r2SCAN+rVV10 gives the etch step HF(g) → F (on 1 Zr) + H (on 1 O), with the surface's Zr-F and Zr-F formed, and O-Zr and Zr-F parted (HF splitting its H-F bond, starting over Zr and O) on fluorinated m-ZrO₂(1̄11) with F density 18.0 nm⁻² (cell area 1.33 nm²) (remark: the saddle covers only a later part of the step; the surface is metastable, as it has a lower form; charges from the smooth valence density) a sum of the Bader charges of the atoms from the gas phase at the TS of -0.01 e. r2SCAN+rVV10 gives the etch step (*O)3Si(NH2) + HF(g) → (*O)2SiF(NH2) + *OH (HF breaking the Si-O back bond, with a neighbouring group of the surface as the proton's relay) on (101) α-cristobalite SiO₂ bearing 4.9 NH₂ groups per nm² (cell area 1.63 nm²) (remark: the surface is metastable, as it has a lower form; charges from the smooth valence density) a total Bader charge of the gas-derived atoms in the adsorbed product state of -0.40 e. r2SCAN+rVV10 gives the etch step (*N)2(*NH)Si(OH) + H2O(g) → (*N)(*NH)Si(OH)2 + *NH (H2O breaking the Si-N back bond (to *N), with a neighbouring group of the surface as the proton's relay) on OH/NH-terminated β-Si₃N₄(0001) (6.0 OH/nm², 6.0 NH/nm²) (cell area 1.50 nm²) (remark: the surface is metastable, as it has a lower form; charges from the smooth valence density) a total Bader charge of the gas-derived atoms in the adsorbed product state of -0.17 e.